DFT results

## MnCs2F5 (P4/mmm), biaxially strained by +1% in the (001) plane
LDA results
remark: not the ground state
highest spin magnetic moment among all atomic sites: 3.546 Bohr magnetons
E_MCA (positive: easy axis, negative: easy plane): 0.172 meV atom⁻¹
uniaxial magnetocrystalline anisotropy constant Ku (positive for easy axis): 1.387 MJ/m³
M_orb for the most magnetic atomic species: -0.024 Bohr magnetons
energy relative to the unstrained structure: 0.354 meV atom⁻¹
direction-averaged in-plane stress σip (positive for tension): 0.399 GPa

## MnTl2SiS4 (I-42m)
r²SCAN+rVV10 results
highest spin magnetic moment among all atomic sites: 4.369 Bohr magnetons

## manganese(II) oxide (MnO) (Cm), at p = 8 GPa
SCAN results
highest spin magnetic moment among all atomic sites: 4.280 Bohr magnetons
measured: MnO (Fm-3m) at ambient pressure: ordered moment = 4.79 μB (for Mn)

## KMn2F7 (Cmmm)
HSE06 results
highest spin magnetic moment among all atomic sites: 3.476 Bohr magnetons